Simulation summary

Crystal, Space group, System, Theory, Result
Ca1 Cu1 Pt1 Sr1, F-43m, at the lattice parameters of SrCaPtAu, BLYP, DOS within ~0.2 eV of E_F 0.538 states/eV per atom; average Fermi velocity 5.870 10⁵ m/s
Al6 Sc1 Y2, P6/mmm, -, r2SCAN, DOS within ~0.2 eV of E_F 0.347 states/eV per atom
Cu7 Te1, Fm-3m, -, HSE06, DOS within ~0.2 eV of E_F 0.318 states/eV per atom
HfMoB2, Amm2, on the lattice of TaMoB2, r2SCAN, "DOS within ~0.2 eV of E_F 0.136 states/eV per atom; direction-averaged Drude plasma frequency 3.005 eV; product of resistivity and electron mean free path, averaged over directions 31.79 10⁻¹⁶ Ω m²"